According to DFT-HSE06, cubic Ba$_{2}$CeOsO$_{6}$ in Fm$\bar{3}$m has a theoretical least direct gap of 1.29 eV.

According to DFT-r2SCAN, orthorhombic Ni$_{4}$GeAs in Pmn2$_{1}$ has a density of 8.73 g/cm³, an energy above competing phases of 56 meV/atom, a cohesive energy of 4.44 eV/atom and a states at Fermi level of 0.55 per eV per atom.

At the r²SCAN+U level, tetragonal GaCrMoO$_{6}$ in P4$_{2}$nm shows a density of 5.60 g/cm³ and an energy above competing phases of 45 meV/atom.

At the r²SCAN+rVV10 level, monoclinic CsK$_{3}$Si$_{2}$As$_{4}$ in Cm shows a density of 3.28 g/cm³, an energy above competing phases of 14 meV/atom and a cohesive energy of 3.12 eV/atom.